DFT results

Crystal & Space group & System & Method & Remark & Result & lab value \\
\hline
β-gallium(III) selenide & - & applied [100]–[010] shear of +5.4% & GGA-PBEsol & - & average electron effective mass 0.13 mₑ & - \\
GeS (germanium monosulfide) & #51 & - & MACE-MPA-0 (machine-learned potential) & doubtful: it includes the strain energy of another functional's geometry & formation energy from the elements -0.21 eV/atom & GeS (Pnma): formation enthalpy -69 kJ/mol (298 K) \\
In4Te2SeS & #160 & - & r2SCAN+D3(BJ) & - & elastic stiffness constant C33 28.98 GPa; elastic stiffness constant C44 10.04 GPa; ν (Hill average) 0.262 & - \\
C3H5NTe2 & #2 & - & rVV10 & - & mean atomic volume 15.0 Å³ per atom & - \\
ordered RhIn0.25Al0.75 & #123 & under biaxial strain of -3% in the (001) plane, other dimensions fixed & PET-OMAD-S (machine-learned potential) & - & strain energy per atom 33.61 meV/atom; mean in-plane stress σ_∥ (positive = tensile) -13.86 GPa & - \\
Sc2FeAl4Ge2 & #139 & - & GAM & - & near-Fermi-level density of states (DOS, window half-width ≈ 0.2 eV) 0.423 states/eV per atom & - \\
Pb2HfZrO6 & #225 & - & r²SCAN & doubtful & directional harmonic mean hole mass ⟨1/m_h*⟩⁻¹ 0.776 mₑ & - \\
ordered WS0.75Se1.25 & #6 & - & rev-vdW-DF2 & - & directional harmonic mean hole mass ⟨1/m_h*⟩⁻¹ 0.815 mₑ & - \\
Ru2CoNiSi4 & #65 & biaxially strained by +1% in the (010) plane & r²SCAN & - & mean atomic volume 11.8 Å³ per atom & - \\
C3H5N9 & #2 & biaxially strained by +1.5% in the (001) plane & evGW0@r2SCAN & - & calculated direct band gap 7.027 eV & - \\
D019 WIr3 & P63/mmc & +4.5% shear strain between [11-20] and [1-100] & r²SCAN & - & near-Fermi-level density of states (DOS, window half-width ≈ 0.2 eV) 0.532 states/eV per atom; strain energy per atom 21.07 meV/atom; τ 10.21 GPa & - \\
Au2AsBi & I-42d & - & GGA-PBEsol & - & near-Fermi-level density of states (DOS, window half-width ≈ 0.2 eV) 0.501 states/eV per atom & - \\
NbIrPb & #216 & - & GGA-PBEsol & without LO-TO splitting & highest phonon wavenumber at q = 0 (without LO–TO splitting) 182 cm⁻¹ & - \\
Ca2CoCuO4 & #71 & ordered, space group Immm, 50% unlike pairs & r²SCAN & - & mass per unit volume 4.559 g/cm³; average nearest-neighbour interatomic distance 2.002 Å; unit-cell edge length a 6.317 Å; cell length b 6.623 Å; lattice parameter c 9.283 Å & - \\
HfZrMo4O16 & C2/m & +1% uniaxial strain along [100] & GGA-PBEsol & - & maximum distance from Zr to its first-shell neighbors 2.088 Å & - \\
Ba2Pb4TiO8 & #139 & - & HSE06+BSE & - & median photon energy of the optical transitions 4.071 eV & - \\
LaMnTiGe2 & #119 & - & DFT-LDA & - & elastic stiffness constant C13 84.42 GPa; elastic stiffness constant C33 179.2 GPa; elastic stiffness constant C44 67.46 GPa; largest atomic spin magnetic moment 1.823 μB; E_MCA (positive: easy axis, negative: easy plane) 0.025 meV/atom; magnetocrystalline anisotropy constant K (K > 0 for an easy axis) 0.219 MJ/m³ & - \\
Ta2MnRu & P4/mmm & - & PET-OMat-S (machine-learned potential) & - & compression modulus 243 GPa & - \\
Mg2CuInSe4 & #1 & ordered, space group Cm, 54% unlike pairs & GGA-PBEsol & doubtful: the gap is so narrow that the bands may be crossed or inverted & calculated bandgap energy 0.05 eV & - \\
NbWMn4 & #164 & - & MACE-MPA-0 (machine-learned potential) & - & formation energy from the elements -0.19 eV/atom & - \\
Ti5Co2 & #15 & - & HSE12s & - & calculated bandgap energy 0.00 eV & - \\
Cu2Au3Ge & Cmmm & - & HSE & doubtful: it relaxed to a cell whose proportions differ from the given one's by over 8% & mean atomic volume 15.7 Å³ per atom & - \\
M'-yttrium tantalate & #13 & applied [010]–[001] shear of +1.2% & MGGAC & - & directional harmonic mean hole mass ⟨1/m_h*⟩⁻¹ 1.991 mₑ & - \\
AgSbO2 & #28 & - & HSE06+D3(BJ) & - & calculated bandgap energy 2.41 eV & - \\